Simulation summary

DFT (r2SCAN) gives a Si dangling bond (backed by two O and one Si) with added SH near the interface of SiO2 on Si0.75Ge0.25(110) strained to Si (1.4 Å into the amorphous SiO2 from interface 1) (remark: one site in one model; its depth differs with its charge; this method missed its lab check) a length of the S-H bond, charge 0 of 1.348 Å, a harmonic S-H bond-stretching frequency, q = 0 of 2634 cm^-1, an anharmonic S–H stretching frequency, charge state 0 of 2537 cm^-1, a harmonic S–²H stretching frequency, charge state 0 of 1892 cm^-1 and an anharmonic S-D LVM wavenumber, q = 0 of 1841 cm^-1.